Computed values

With DFT-PBEsol, we obtain for VGeO4 (space group Cmmm) an average DOS within approximately ±0.2 eV of the Fermi level of 0.504 states/eV per atom, an electron spin polarization in an energy window around E_F of 92.90 % and a maximum local spin moment of 0.906 Bohr magnetons.